Calculated properties

Calculations on Ca₂Rh₃P (R3̄m, rhombohedral) with DFT (r2SCAN) yield a r2SCAN resistivity of a square wire of width 8 nm at room temperature, including any spin-orbit correction of 46.2 μΩ-cm, a Drude momentum relaxation time of electrons at room temperature in r2SCAN, with any spin-orbit coupling correction included of 7.8 fs, a phonon contribution to the electrical resistivity at 77 K (Ziman formula) of 5.99 μΩ-cm, a plasma frequency ωp (r²SCAN, with any spin-orbit correction) of 4.14 eV, a phonon-limited TCR at room temperature (r2SCAN, including any SOC correction) of 0.360 % per K and a maximum-to-minimum directional resistivity ratio from r2SCAN with any spin-orbit coupling correction of 1.09.

With G0W0@r2SCAN (with r2SCAN's spin-orbit coupling added), we obtain for calcite-type LuBO₃ a calculated minimum direct band gap (G0W0+SOC) of 8.20 eV and a calculated difference between the direct and fundamental band gaps (G0W0+SOC) of 0.35 eV.

With strained cells' levels (r2SCAN, without spin-orbit coupling), we obtain for La3SbN2 (P21/m) (temperature: 600, bands: hse06, carriers: electrons, doping: 19) an electron deformation potential of 2.2 eV.

Calculations on Sr2CuO3Cl (P4/nmm) with Boltzmann equation in r2SCAN+U+rVV10 yield a proportion of κ_lat due to intermode phonon tunnelling at room temperature (Boltzmann transport, r²SCAN+U) of 6.14 % and a mean phonon linewidth normalized by frequency (Γ/ω) at room temperature in r2SCAN+U with dispersion corrections of 2.31 %.

Calculations on ZnInGaTe₄ (I4̄, tetragonal) with HSE06, on the structure from r2SCANh yield an optical dielectric constant ε∞ calculated with HSE06 of 8.26.

Calculations on La₂Co₂Ge₂N (C2/m, monoclinic) with DFT (r2SCAN) (remark: the magnetic order is undecided) yield a magnetic moment of 0.34 μB/atom.

Calculations on Sc2SiSe (I41/amd) (temperature: 300, grain: 20) with Boltzmann equation in r2SCAN+rVV10 yield a ⟨Γ/ω⟩ (phonon BTE, r2SCAN, 300 K) of 0.50 % and an off-diagonal fraction κOD/κL at room temperature (BTE, r2SCAN) of 1.75 %.

With r2SCAN+rVV10, we obtain for spinel ZnSc₂S₄ a magnetic moment of 0.00 μB/atom.